{"compound": "Ru(0001)-(2×2) with 0.25 ML of O in hcp sites", "system": "surface Ru atom (bonded to O and 9 Ru, and to Se of the adsorbate; 1.1 Å below the adsorbate-free surface's top heavy atom; one of 2 alike) beside reacted H2Se (split into HSe (on Ru) and H (on Ru)), at a coverage of 0.99/nm²", "method": "r2SCAN+rVV10", "remark": "other products may be lower", "bond length Ru-O [Å]": 2.04, "shortest bond length Ru-Ru [Å]": 2.55, "longest bond length Ru-Ru [Å]": 2.87, "bond length Ru-Se (to the adsorbate) [Å]": 2.95}